Computed values

C4H5ClN2O4 in P2_1/c, No. 14, at 6 GPa by HSE06+D3 -> effective mass of electrons 2.04 m_e
Al4SiGeS10 in P1, No. 1 by PBEsol -> effective mass of electrons 1.02 m_e
C5H12S4 in I-4, No. 82 by HSE06 (remark: doubtful) -> effective mass of electrons 1.58 m_e
RaCaScBiO6 in F-43m, No. 216 by WC (remark: doubtful) -> effective mass of electrons 0.37 m_e
Nb2CoIrSi2 (niobium cobalt iridium silicide) in P-4m2, No. 115 by r2SCAN (remark: doubtful) -> effective mass of electrons 0.23 m_e
CdTe in P42/mnm, +3.38% shear strain between [001] and [110] by BLYP -> effective mass of electrons 0.07 m_e; vs expt.: unstrained CdTe (phase not stated): electron mass 0.096 m_e (zone-centre band edge, estimated for 0 K)
Tl3SeO3F3 in R3m, No. 160 by LDA -> effective mass of electrons 0.31 m_e
SiCl4 in I-43m, No. 217, at 1.5 GPa by rev-vdW-DF2 -> effective mass of electrons 0.74 m_e
Si2GeC3 in Cm, No. 8, +1.6% biaxial strain in the (100) plane, other dimensions held by PBEsol (remark: doubtful) -> effective mass of electrons 0.39 m_e
GeSSe in Ima2, No. 46, on the lattice of SiSSe by HSE06+D3 -> effective mass of electrons 0.72 m_e
Sr2SiO4 in I4/mmm, No. 139 by BEEF-vdW -> effective mass of electrons 0.39 m_e
Mg2AlSbN4 in Pmn2_1, No. 31, +1.5% uniaxial strain along [001] by HSE06 -> effective mass of electrons 0.25 m_e
ordered Mg0.5Zn0.5S in Pmc2_1, No. 26 by HSE06 -> effective mass of electrons 0.23 m_e
Bi3NbO7 (bismuth niobium oxide) in C222_1, No. 20, +1.6% biaxial strain in the (010) plane by mBJ -> effective mass of electrons 0.90 m_e
AlN in Fm-3m, +1.5% uniaxial strain along [001] by TASK -> effective mass of electrons 0.33 m_e
Tl2NbSCl5 in I4mm, No. 107 by r2SCAN -> effective mass of electrons 1.51 m_e
YAgSSe in P2_1, No. 4, at 4 GPa by LAK -> effective mass of electrons 0.66 m_e
Cs2AgBiBr6 in Fm-3m, -1.2% biaxial strain in the (001) plane by SCAN -> effective mass of electrons 0.29 m_e
wurtzite CdS in P6_3mc, No. 186, -2% biaxial strain in the (10-10) plane by PBEsol -> effective mass of electrons 0.12 m_e; vs expt.: unstrained CdS (P63mc): electron mass 0.2 m_e (300 K)
C2N4O4Se3 in C2/c, No. 15, on the lattice of C2N4O4S3 by HSE06+D3(BJ) -> effective mass of electrons 1.82 m_e
CaZrSi2O7 in C2, No. 5 by PBEsol (remark: doubtful) -> effective mass of electrons 2.27 m_e
ordered PbSe0.5S1.5 in Pma2, No. 28 by r2SCAN (remark: doubtful: the gap is so narrow that the bands may be inverted) -> effective mass of electrons 0.16 m_e
SrPdSb2O6 in R3, No. 146 by r2SCAN (remark: doubtful: two programs disagree under PBEsol) -> effective mass of electrons 1.14 m_e
AlB4P5 in Imm2, No. 44 by PBEsol (remark: doubtful: the gap is so narrow that the bands may be inverted) -> effective mass of electrons 0.30 m_e
Cd3Zn3Se5Te in P3m1, No. 156, +1.6% biaxial strain in the (0001) plane, other dimensions held by PBEsol -> effective mass of electrons 0.06 m_e
C18H14N2S4 in P2_1/c, No. 14, -0.5% biaxial strain in the (100) plane by r2SCAN+D3(BJ) (remark: doubtful) -> effective mass of electrons 2.90 m_e
K2Ga2IBr5 in P1 by MN15-L (remark: doubtful) -> effective mass of electrons 0.43 m_e
PbNiC2O6 in R-3m, No. 166, at 2.5 GPa by PBEsol (remark: doubtful) -> effective mass of electrons 1.66 m_e
C14H10N4 in P-1, No. 2 by r2SCAN+D4 -> effective mass of electrons 1.20 m_e
thiourea phase V (CH4N2S), at 6 GPa by rVV10 -> effective mass of electrons 1.22 m_e
GeSi5 in P-3m1, No. 164, +2% uniaxial strain along [0001], other dimensions held by LDA (remark: doubtful: the gap is so narrow that the bands may be inverted) -> effective mass of electrons 0.27 m_e
C2H6Cl5TaTe in Cmc2_1, No. 36 by LDA (remark: doubtful) -> effective mass of electrons 4.58 m_e